{"compound": "diamond cubic silicon", "system": "defect pair of Cr in an interstitial position and substitutional Au, net spin 3 μB at charge 0 and 4 μB at charge -1", "method": "DFT-HSE06", "remark": "such barriers missed their lab check, and real ones can be far lower", "ΔEb for e⁻ capture (Marcus), initial charge state 0 [eV]": 0.00, "Marcus hole-capture barrier, q = -1 [eV]": 2.09}
{"compound": "monoclinic zirconium dioxide", "system": "Mn substitutional on Zr, net spin 4 μB at charge +1 and 3 μB at charge 0", "method": "HISS", "remark": "the spin is unsure; such barriers missed their lab check, and real ones can be far lower", "ΔEb for e⁻ capture (Marcus), initial charge state +1 [eV]": 2.46}
{"compound": "monoclinic gallium(III) oxide", "system": "Zn substitutional on Ga, on the Ga site with 4 O neighbours at a mean 1.84 Å, net spin 1 μB at charge 0 and 0 μB at charge -1, in a metastable form at charge -1", "method": "DFT-HSE06", "remark": "the carrier changes its orbital on the way; the host also self-traps holes; such barriers missed their lab check, and real ones can be far lower", "Marcus hole-capture barrier, q = -1 [eV]": 0.00}
{"compound": "4H-silicon carbide", "space_group": "P6₃mc, hexagonal", "system": "defect pair of a P substitutional on C and an As substitutional on Si, on the hexagonal site of C and the quasi-cubic site of Si, net spin 1 μB at charge +1 and 0 μB at charge 0", "method": "DD-r²SCAN", "remark": "one charge is never the lowest (negative U); the same atoms are lower as another defect; such barriers missed their lab check, and real ones can be far lower", "ΔEb for e⁻ capture (Marcus), initial charge state +1 [eV]": 0.02, "classical activation energy for hole capture at charge 0, from the CC diagram [eV]": 2.42, "Marcus hole-capture barrier, q = 0 [eV]": 1.48}